Calculations on an O atom (bonded to 3 In at 2.07 to 2.08 Å) in low-density amorphous structure of InGaZnO4 at 4.75 grams per cubic centimetre (pristine, quenched model 5) with r2SCAN (remark: such values missed their lab check; a learned potential made the glass) yield a ¹⁷O QCC (C_Q) of 3.60 MHz and a η_Q of 0.32.